DFT results

amorphous InGaZnO4 of low density (4.75 g/cm³), Zn atom (neighbours O at 1.91, 1.96, 1.96 and 2.19 Å; nearest metal Ga at 2.69 Å; 2.92 Å from the defect) at an O vacancy (charge +1; the missing O was bonded to 1 In, 1 Ga and 2 Zn; nearest metals Zn at 2.1 Å, Ga at 2.2 Å, In at 2.4 Å, Zn at 2.9 Å and Zn at 2.9 Å); HSE06 on r2SCAN geometries (remark: not checked against measurements; a learned potential made the glass; the isotropic part lacks core polarization; this form is never the stable one in HSE06); zinc-67 isotropic hyperfine constant: 17.5 MHz; ⁶⁷Zn hyperfine coupling A_xx (smallest-magnitude principal value): 16.3 MHz; zinc-67 principal hyperfine parameter A of intermediate magnitude: 16.9 MHz; ⁶⁷Zn hyperfine coupling A_zz (largest-magnitude principal value): 19.3 MHz